| Formula | Space group | Case | Functional | Remark | Result |
|---|---|---|---|---|---|
| monoclinic HfO<sub>2</sub> | - | Tc-for-Hf substitution, charge -2, spin 1/2, about C1 symmetry, nucleus: Hf with 7 O at 2.00 to 2.25 Å, 3.28 Å from the atom with the most spin | r²SCAN on HSE06 geometries | - | integrated spin magnetization in the atom's Voronoi volume -0.003 electrons |
| 4H-CSi | P6₃mc | nearest-neighbor Cl_C–Ti_Si pair, 4H polytype, charge -1, spin 1, on the quasi-cubic site of C and the quasi-cubic site of Si, about Cs symmetry, nucleus: Si with 4 C at 1.81 to 1.91 Å, 3.17 Å from the atom with the most spin, mean of 4 alike | HSE06 | - | integrated spin magnetization in the atom's Voronoi volume 0.013 electrons; s-orbital spin population in the atom's PAW sphere 0.002 electrons; p-orbital spin population in the atom's PAW sphere 0.003 electrons; d-orbital spin population in the atom's PAW sphere 0.001 electrons |
| HfO₄Zr | Pc | nearest-neighbor Al_Hf–N_O pair, polar orthorhombic phase, Hf and Zr in alternate (001) planes, charge -1, spin 1/2, on the O site with 2 Hf and 1 Zr at a mean 2.11 Å, about C1 symmetry, nucleus: O with 1 Al at 1.99 Å, 1 Hf at 2.01 Å and 1 Zr at 2.14 Å, 2.64 Å from the atom with the most spin | r²SCAN on HSE06 geometries | this charge is never the stable one | integrated spin magnetization in the atom's Voronoi volume 0.028 electrons |
| Si | - | nearest-neighbor Bi_Si–C_Si pair, charge 0, spin 1/2, about C3v symmetry, nucleus: Si with 3 Si at 2.33 to 2.34 Å and 1 Bi at 2.65 Å, 4.42 Å from the atom with the most spin, mean of 3 alike | r²SCAN on HSE06 geometries | - | integrated spin magnetization in the atom's Voronoi volume 0.083 electrons |
| monoclinic O₂Zr | - | nearest-neighbor Ga_Zr–Ta_Zr pair, charge -1, spin 1/2, about C1 symmetry, nucleus: Ta with 7 O at 2.02 to 2.22 Å, part of the defect and with the most spin | r²SCAN on HSE06 geometries | - | integrated spin magnetization in the atom's Voronoi volume 0.551 electrons |